DFT results

The (111) face of Y6Al2O (space group Fm-3m, #225) (21.8-Å-thick slab) was studied in DFT-r2SCAN, where its DOS near EF (about ±0.2 eV) equals 0.995 states/eV per atom. Within DFT-HSE06, the (100) face of CoPdP (space group P4/nmm, #129) (5.3-Å-thick slab) is found to have a vacuum work function of 4.87 eV. An atomically thin sheet of BiSb3SeTe5 (space group Cm, #8) (1-layer-thick film) was studied in rev-vdW-DF2, where its conduction-band effective mass equals 0.10 m0. Within HSE06+D3, an atomically thin sheet of Mg3H4Si2O9 (space group P31m, #157) (2 monolayers) is found to have a calculated VBM–CBM gap of 0.86 eV.